DFT results

MACE-MPA-0 (machine-learned potential) run on MgHfRh4Zn2 (P4/mmm) (remark: without LO-TO splitting) finished: top zone-centre optical mode = 294 cm^-1